Computed values

Task: estimate the optPBE-vdW result for bismuth on the selenium site (BiSe) (site 3 of 5) in Cd7ZnSe5Te3 in P3m1, no. 156 (substitution level 1/15) (remark: doubtful).
Answer: total spin magnetic moment of the cell 0.413 μB and max. atomic spin moment m_s 0.098 μB

Task: estimate the vdW-DF2 result for antimony on the cadmium site (SbCd) (next to 1 Se and 3 Te) in Cd3ZnSeTe3 in Pmm2, no. 25 (substitution level 1/12) (remark: doubtful: the moment doesn't fit the electron count, so bands are partly filled on this k-mesh).
Answer: total spin magnetic moment of the cell 0.750 μB and max. atomic spin moment m_s 0.176 μB

Task: estimate the sX-LDA result for copper on the nickel site (CuNi) in antiperovskite Fe3NiN (substitution level 1/8) (remark: doubtful: the cells may be in different spin or electronic states, so their differences needn't come from the stated change).
Answer: total spin magnetic moment of the cell 89.01 μB and max. atomic spin moment m_s 3.628 μB

Task: estimate the TASK result for a neutral nitrogen vacancy defect (VN) (next to 2 Li, 2 Nb and 2 Sc) in LiSc2NbN4 in Fmm2, no. 42 (supercell of 32 atoms) (remark: doubtful: the moment doesn't fit the electron count, so bands are partly filled on this k-mesh).
Answer: total spin magnetic moment of the cell 1.18 μB and max. atomic spin moment m_s 0.078 μB

Q: What does LDA give for a neutral Ca vacancy in CaP2N4 in Cc (28-atom cell) (remark: doubtful)?
A: The total spin magnetic moment of the cell is 0.399 μB and the max. atomic spin moment m_s is 0.087 μB.

Q: What does optPBE-vdW give for chlorine on the sulfur site (ClS) (site 7 of 7) in Mg3Pb5S7Se in Cm, no. 8 (substitution level 1/21) (remark: doubtful)?
A: The total spin magnetic moment of the cell is 0.246 μB and the max. atomic spin moment m_s is 0.008 μB.

Q: What does GGA-PBEsol give for V substituting for Sn in SnPtO4 in P2/m (1 in 4)?
A: The total spin magnetic moment of the cell is 1 μB and the max. atomic spin moment m_s is 0.803 μB.

Q: What does GGA-PBEsol give for rhenium on the copper site (ReCu) in CuBS2 in I-42d, no. 122 (substitution level 1/8) (remark: doubtful: the moment doesn't fit the electron count, so bands are partly filled on this k-mesh)?
A: The total spin magnetic moment of the cell is 0.667 μB and the max. atomic spin moment m_s is 0.288 μB.